Computed values

We ran PBEsol on HSE06 geometries on a Ge_Al-N_O pair in α-Al₂O₃ (space group R3̄c) (charge +1, spin 1/2, about C1 symmetry, nucleus: O with 4 Al at 1.86 to 2.05 Å, 2.7 Å from the atom with the most spin, mean of 2 alike) and found that its isotropic ¹⁷O hyperfine coupling a is -9.00 MHz, its axial ¹⁷O hyperfine coupling b (A∥ = a + 2b) is -9.68 MHz, its quadrupole coupling eQVzz/h of ¹⁷O is 2.24 MHz and its net spin on the atom (in its Voronoi cell) is 0.058 electrons.

When scission of the Hf–O linkage in Hf(OH)₃–OTi(OH)₃ (cluster representing doped or mixed HfO₂) by HF in the presence of H₃O⁺ in water (reactants plus 3 explicit H2O, preformed etchant complex conc. 1 M, incoming group attaches to the metal first) is calculated with PBE0-D3(BJ)/SMD//B3LYP-D4 (remark: this method missed its lab check; the metal has fewer neighbors than in many solids, so may react far more easily than its film; the metal may hold too few waters; ωB97M-V's barriers on metals are below measured ones; forms with a further bridge, which can be much lower, were left out), the Gibbs energy barrier at 25 °C (largest rise from the reactants or any minimum reached first) is 69.2 kJ/mol and the log10 of the Eyring rate per bond in s⁻¹ (25 °C, 1 mol/L of preassociated etchant) is 0.7.

When an O atom (bonded to 3 Ga; 2.79 Å from the defect) at an O vacancy (charge +2; the missing O was bonded to 2 Ga; nearest metals Ga at 2.7 Å, Ga at 2.7 Å, Ga at 2.9 Å, Ga at 2.9 Å and Ga at 3.4 Å) in amorphous In-Ga-O with In:Ga = 1:5 is calculated with LAK on r2SCAN geometries (remark: such values missed their lab check; a learned potential made the glass; includes a lasting rearrangement of the glass), the quadrupole coupling C_Q of ¹⁷O is 5.45 MHz.

We ran HSE06 on the Mn_B defect in cubic BAs (space group F4̄3m) (μ_tot(q = +1) = 3 μB, μ_tot(q = 0) = 4 μB) (remark: may be a broken-symmetry spin state; such values missed their lab check) and found that its emission width at 0 K (electron capture at charge +1) is 0.10 eV.

When interstitial H at the Ga core of the perfect 60° dislocation in GaAs (space group F-43m) (Burgers vector 1/2⟨110⟩, line along ⟨110⟩, glide plane (111), core structure: glide set, with a 5/7 ring and a single period, one defect per 16.0 Å of line) is calculated with HSE06 on r2SCAN geometries (remark: the same calculation in r2SCAN missed its lab check in Si; includes the potential of a charged line, which depends on the cell), the binding energy to the dislocation (positive if they attract, Fermi level at mid-gap, charge -1 at the core and +1 in the bulk) is 1.20 eV, the binding energy to the dislocation (positive if they attract, charge +1) is 0.63 eV and the binding energy to the dislocation (positive if they attract, charge -1) is 1.67 eV.

When the reaction Ru(CH2CHCH2)2(cod)* → Ru(CH2CHCH2)2* + cod* on Ru(0001) precovered with 1.9 CH2CHCH2 per nm² (1.59 nm² cell, cod: 1,5-cyclooctadiene) is calculated with harmonic transition-state theory on RPBE//rev-vdW-DF2 (remark: DFT didn't follow the whole path; the saddle is mainly another motion than the bond's breaking; may be too fast, as any rise to the separated fragments isn't counted; the reactant is unbound in this method, so this means little), the log10 of the forward rate constant in s⁻¹ (200 °C) is -11.5, the log10 of the forward rate constant in s⁻¹ (300 °C) is -6.9 and the log10 of the forward rate constant in s⁻¹ (400 °C) is -3.6.

When C at an interstitial site near the interface of nitrided SiO₂ on 4H-SiC(112̄0) (in SiO₂ (amorphous), d = 5.3 Å from interface 2, bonded neighbours 1 O + 1 Si and 1 O + 2 Si in charge states +2 and -1, respectively) is calculated with HSE06 (remark: one site in one model; includes a wider rearrangement of the stack; this method missed its lab check; includes rebonding), the mass-weighted displacement ΔQ between the charge states (+2/0) is 9.8 amu^½ Å.

When the etch step ClF(g) → Cl (on the site's own Si) + F (on a further Si and a further Si), with the surface's Si-Si parted (the first reaction of ClF near the Si-Si dimer bond of (*Si)2(*SiF)SiF) on Si(100)(2×1) with two F atoms per dimer (one on each Si) (1.18 nm² slab model) is calculated with rev-vdW-DF2//r2SCAN+rVV10 (remark: r2SCAN+rVV10 missed its lab check on barriers; another bond may react more easily), the reverse barrier is 3.57 eV.

When *CH₃CH₂CHC → *CH₃CHCHC + *H over Rh(100) is calculated with harmonic transition-state theory on r2SCAN+rVV10//rev-vdW-DF2 (remark: the same calculation in rev-vdW-DF2 missed its lab check on barriers), the log10 of the forward rate constant in s⁻¹ (200 °C) is 9.5, the log10 of the forward rate constant in s⁻¹ (300 °C) is 10.1, the log10 of the forward rate constant in s⁻¹ (400 °C) is 10.5 and the log10 of the backward rate constant in s⁻¹ (300 °C, per site at unit coverages) is 6.5.

We ran binary-encounter-Bethe (BEB) theory on Hartree-Fock orbitals with an ωB97M-V threshold on gaseous VCl3(OSiMe3) (name: trichloro(trimethylsiloxo)vanadium) (remark: not checked against measurements; its ionization threshold is unsure) and found that its total electron-impact ionization cross section at 70 eV is 23.9 Å², its total electron-impact ionization cross section at 100 eV is 23.4 Å², its total electron-impact ionization cross section at 200 eV is 18.8 Å², its total electron-impact ionization cross section at 500 eV is 11.1 Å² and its total electron-impact ionization cross section at 1000 eV is 6.72 Å².

We ran HISS on nitrogen on the oxygen site with added hydrogen near the interface of a-HfO₂ on a-In₂O₃ (depth in a-In₂O₃ = 5.5 Å, relative to interface 1) (remark: one site in one model; one charge is only metastable; the glass itself may hold the carrier; the passivant doesn't stay bonded at the defect; a nearby site is lower; a lower state of another sort isn't counted; includes a wider rearrangement of the stack; an unsure charge correction; the same calculation in HSE06 missed its lab check) and found that its transition level above valence band of amorphous In2O3 (+5/+4) is 3.63 eV.

We ran PBEsol on rescaled r2SCAN geometries on boron trapped by the tungsten vacancy in WC (space group P6̄m2) (remark: not checked against measurements) and found that its log10 of the vacancies per host atom needed to trap half of the B (100 °C) is -25.8, its log10 of the vacancies per host atom needed to trap half of the B (400 °C) is -14.9 and its log10 of the vacancies per host atom needed to trap half of the B (800 °C) is -9.9.

When a C atom (bonded to 3 H and C) of intact adsorbed EtSH on hydroxylated monoclinic HfO2(001), with 7.6 bridging OH per nm² (coverage 0.95 per nm²) is calculated with r2SCAN ΔSCF on r2SCAN+rVV10 geometries (remark: not checked against measurements), the core-level C 1s binding-energy shift (relative to C bonded to 3 H and C in gaseous EtSH) is -0.48 eV, the initial-state part of the C 1s shift (relative to C bonded to 3 H and C in gaseous EtSH) is 0.63 eV and the final-state (screening) part of the C 1s shift (relative to C bonded to 3 H and C in gaseous EtSH) is -1.11 eV.

We ran transition-state theory with Eckart tunneling on PW6B95-D3(BJ)//ωB97X-D3(BJ) on the gas-phase formation of Ga(SiCl₃)(CH₃)₂ and SiCl₃CH₃ from Ga(CH₃)₃ and Si₂Cl₆ by silylation (remark: not checked against measurements) and found that its log10 of the rate constant in cm³ molecule⁻¹ s⁻¹ (100 °C, high-pressure limit) is -30.4, its log10 of the rate constant in cm³ molecule⁻¹ s⁻¹ (200 °C, high-pressure limit) is -27.3, its log10 of the rate constant in cm³ molecule⁻¹ s⁻¹ (300 °C, high-pressure limit) is -25.2 and its log10 of the rate constant in cm³ molecule⁻¹ s⁻¹ (400 °C, high-pressure limit) is -23.7.

When Al_4 cluster on monolayer MoTe₂ (not reacted with the substrate) is calculated with HSE06+D3(BJ)//r2SCAN+rVV10 (remark: the same calculation in r2SCAN+rVV10 missed its lab check; the program warned about an electronic state), the energy of the heaped or upright form less the flat-lying form is 0.56 eV.

We ran PBEsol ΔSCF on r2SCAN+rVV10 geometries on a Hf atom (in C7H11HfN; bonded to N and 5 C, and to 2 O of the surface) of the adsorbed product of the step O-H* + O-Hf(C5H5)(NMe2)2* → (O)2Hf(C5H5)(NMe2)* + HNMe2 (earlier: HfCp(NMe2)3 binds at O-H and loses NMe2 as HNMe2) on hydroxylated hexagonal La₂O₃(0001) surface at a coverage of 10.0 OH nm⁻² (adsorbate coverage of 0.83 per nm²) (remark: its lab check passed, but had no case like this; one of several forms of this termination; the surface is metastable, as it has a lower form; its calibration, in a metal, may not carry over; the product may have lower forms; a little less sure, as it converged slowly; less sure for a transition metal in a compound) and found that its core-level Hf 4f7/2 binding energy (from the vacuum level of the adsorbate-free surface, calibrated to one measured line) is 18.99 eV.

When an O atom (of a hydroxyl; neighbours In at 2.17 Å (which has 6 O), In at 2.40 Å (5 O), In at 2.47 Å (6 O); H at 0.972 Å; 0.97 Å from the defect) at an O vacancy holding two H (charge +2; as one H on metal and a hydroxyl; the missing O was bonded to 2 In and 1 Ga; nearest metals Ga at 1.8 Å, In at 2.3 Å, In at 2.9 Å, In at 3.7 Å and Ga at 3.7 Å) in amorphous In-Ga-O with In:Ga = 1:1 is calculated with r2SCAN (remark: such values missed their lab check; a learned potential made the glass), the quadrupole coupling C_Q of ¹⁷O is -5.90 MHz and the field-gradient asymmetry η is 0.60.

When a Be_Si-Hᵢ pair in 4H-SiC (most favourable atomic arrangement for each defect charge) is calculated with DD-r2SCAN (remark: its two charges lie on unlike sites or axes; not checked against measurements), the transition level above valence band (0/-1) is 0.47 eV, the pressure coefficient of the transition level's height above the valence band (0/-1) is -1 meV/GPa and the pressure coefficient of the transition level's depth below the conduction band (0/-1) is 4 meV/GPa.

We ran TASK on r2SCAN+rVV10 geometries on a shorted capacitor of polar (Pca21) HfO2 (001) between Ti-ended TiN(111) electrodes (8 cation planes thick, rock-salt TiN strained to fit the film, abrupt single-domain model, polarization counted from cubic fluorite, with 1 O added for each outermost cation at its top interface, polarized away from the top interface) (remark: the same calculation in HSE06 missed its lab check) and found that its electron barrier (interface that the polarization points away from) is 2.00 eV, its electron barrier (interface that the polarization points toward) is 1.71 eV, its hole barrier (interface that the polarization points away from) is 3.82 eV and its hole barrier (interface that the polarization points toward) is 4.12 eV.

When PF₃* → PF₂* + F* on Al/Ru-terminated RuAl(110) is calculated with harmonic transition-state theory on RPBE//rev-vdW-DF2, the log10 of the forward rate constant in s⁻¹ (200 °C) is 5.2, the log10 of the forward rate constant in s⁻¹ (300 °C) is 6.6, the log10 of the forward rate constant in s⁻¹ (400 °C) is 7.6, the log10 of the backward rate constant in s⁻¹ (300 °C, per site at unit coverages) is 3.7 and the log10 of the reaction probability per collision from the gas (300 °C) is 0.0.

When the reaction Ga* + F* + C2H6(g) → Ga(C2H5)* + HF(g) at a top Ga atom (originally bonded to 6 F) on six-coordinated surface site of GaF₃(011̄2) (A = 2.01 nm² per surface cell) is calculated with rev-vdW-DF2//r2SCAN+rVV10 (remark: not checked against measurements; a state may be metastable), the reaction energy of the ligand's uptake is 0.59 eV.

When Zn at the Σ13 (510)[001] symmetric tilt grain boundary in fcc Cu (Cu substitutional site, 1.9 Å off the boundary plane, 1 solute/0.98 nm²) is calculated with r2SCAN (remark: this method missed its lab check), the segregation energy from a substitutional site in bulk Cu (negative if bound) is -0.06 eV.

We ran r2SCAN on an In_Ga-Si_Ga pair in β-Ga₂O₃ (space group C2/m) (charge +1, on the Ga site with 6 O at 1.94 to 2.07 Å and the Ga site with 4 O at 1.84 to 1.87 Å, atom: O with 1 Si at 1.64 Å, 1 Ga at 1.88 Å and 1 In at 2.16 Å, 1.6 Å from the defect) and found that its Bader charge of O (ground state) is -1.48 e and its change in the Bader charge of O (from the perfect crystal) is -0.18 e.

When argon trapped by the nitrogen vacancy in Ta₂N (space group P3̄1m) (the lowest of the inequivalent N sites, Ar next to 4 Ta and 2 N, host Ta displaced off the lattice sites, including the vacancy's formation, Ar taken from Ar gas, removed N referred to the pure element) is calculated with PBEsol on rescaled r2SCAN geometries (remark: not checked against measurements), the solution energy (without zero-point energy) is 13.77 eV and the solution energy (with zero-point energy from r2SCAN) is 13.82 eV.

We ran transition-state theory on r2SCAN+rVV10 on the etch step SF6(g) → 3 F (each on 1 Ni) + SF3 (near the surface, with no covalent bond to it), where the SF3 is held as a cation (SF6 breaking its S-F bond) on Ni (111) surface, no adsorbates (A = 0.83 nm² per surface cell) (remark: not checked against measurements) and found that its log10 of the rate of crossing the barrier in s⁻¹ (from the gas at 1 Torr, per free site, 25 °C) is 3.0, its log10 of the rate of crossing the barrier in s⁻¹ (from the gas at 1 Torr, per free site, 250 °C) is 3.4, its log10 of the rate of crossing the barrier in s⁻¹ (from the gas at 1 Torr, per free site, 600 °C) is 3.9, its log10 of the rate constant of crossing the barrier in s⁻¹ (from the adsorbed state, 25 °C) is 9.0, its log10 of the rate constant of crossing the barrier in s⁻¹ (from the adsorbed state, 250 °C) is 11.0 and its log10 of the rate constant of crossing the barrier in s⁻¹ (from the adsorbed state, 600 °C) is 12.1.

We ran TASK on Al on Zr's site near the interface of amorphous ZrO2 on amorphous Al2O3 (2.7 Å into the amorphous ZrO2 from interface 1, at a site bonded to 8 O) (remark: one site in one model; a metastable level in HSE06; not converged with the cell's size; the same calculation in HSE06 missed its lab check) and found that its transition level above valence band of amorphous ZrO2 (0/-1) is 0.38 eV.

We ran ωB97M-V//ωB97X-D3(BJ) on gaseous Cr(C6H6)(CO)2⁺ (quartet, cation of: (benzene)dicarbonylchromium) and found that its electronic energy of the sextet relative to the quartet is 0.30 eV.

We ran HSE06 on a Ge dangling bond backed by two O and one Ge near the GeO₂/Ge(001) interface (model 2) (1.1 Å into the amorphous GeO2 from interface 1, total charge 0, reaction: Ge-H + H2O → Ge-OH + H2) (remark: one path at one site in one model; an end point may not be fully relaxed; more than one step, with one saddle converged; the path dips below its end; not checked against measurements) and found that its reverse barrier is 0.97 eV.

We ran LAK on r2SCAN geometries on an O atom (bonded to 1 In and 2 Ga; 3.88 Å from the defect) at interstitial H (charge -1; as a hydroxyl; nearest metals Ga at 2.3 Å, Ga at 2.4 Å, In at 2.6 Å, In at 2.8 Å and Ga at 3.0 Å) in amorphous In-Ga oxide (In:Ga = 2:1) (remark: such values missed their lab check; a learned potential made the glass; it may ionize in a larger cell; metals trap two of the electrons, and in HSE06 such forms are almost never as stable as charge +1; includes a lasting rearrangement of the glass) and found that its quadrupole coupling C_Q of ¹⁷O is 4.41 MHz.

When the etch step ClF3(g) → ClF2 (on 1 O) + F (on 1 Sn) (ClF3 breaking its Cl-F bond) on adsorbate-free rutile SnO₂(110) (1.29 nm² slab model) is calculated with HSE06-D3(BJ)//r2SCAN+rVV10 (remark: sensitive to the slab's thickness), the computed gap of the thin slab with its surface states (before the step) is 2.37 eV, the highest occupied level of the slab (before the step, relative to vacuum) is -8.66 eV, the lowest unoccupied level of the slab (before the step, relative to vacuum) is -6.29 eV and the computed gap of the thin slab with its surface states (with the products adsorbed) is 2.41 eV.

We ran r2SCAN on an O atom (bonded to 1 In and 3 Ga; 3.46 Å from the defect) at an O vacancy (charge +2; the missing O was bonded to 1 In and 2 Ga; nearest metals Ga at 2.6 Å, In at 2.6 Å, Ga at 2.8 Å, Ga at 3.0 Å and Ga at 3.2 Å) in amorphous In-Ga-Zn oxide (In:Ga:Zn = 1:4:1) (remark: not checked against measurements; a learned potential made the glass; without the cell's charged background, about 0.2 eV higher per unit of positive charge; with the core hole its sign may differ) and found that its initial-state O 1s binding-energy shift (relative to its element's mean in the defect-free film) is 1.07 eV and its initial-state O 1s binding-energy shift (relative to the same atom without the defect) is 0.57 eV.

When F on O's site next to a vacancy of Be in wurtzite BeO (space group P63mc) (in its lowest form at each charge) is calculated with r2SCAN (remark: not checked against measurements), the lowest principal value of the elastic dipole (positive if it expands the crystal) (charge -1, Fermi level at the valence band top) is 0.2 eV, the middle principal value of the elastic dipole (positive if it expands the crystal) (charge -1, Fermi level at the valence band top) is 6.6 eV and the highest principal value of the elastic dipole (positive if it expands the crystal) (charge -1, Fermi level at the valence band top) is 7.3 eV.